Simulation summary

rev-vdW-DF2 gives an ordered monolayer of the alkyne C6H10 (R-C≡CH → RCC* + ½ H2, R = butyl) on bare Cu(111) (remark: not checked against measurements; a small difference, which magnifies errors) a grafting energy per additional molecule between grafting densities of 3.64 and 4.55 nm⁻² (negative = favourable) of -0.7 eV and a grafting energy per additional molecule between grafting densities of 4.55 and 5.21 nm⁻² (negative = favourable) of -0.9 eV.